Computed values

Task: estimate the DFT (r2SCAN) result for a regular Si atom (as a self-trapping site) near the interface of HfO2/SiO2 on Si0.75Ge0.25(001) strained to Si (2.4 Å into the amorphous SiO2 from interface 4, the lower (001) face of Si0.75Ge0.25 against SiO2, at a site bonded to 4 O) (remark: one site in one model; shallow levels aren't counted).
Answer: stable charge state q for E_F anywhere in the Si₀.₇₅Ge₀.₂₅ band gap 0.00 e

Task: estimate the hybrid DFT (HSE06) result for In on Si's site with added H near the interface of SiO2 on Si0.75Ge0.25(001) strained to Si (3.5 Å into the Si0.75Ge0.25 from interface 1) (remark: one site in one model; shallow levels aren't counted).
Answer: stable charge state q for E_F anywhere in the Si₀.₇₅Ge₀.₂₅ band gap 0.00 e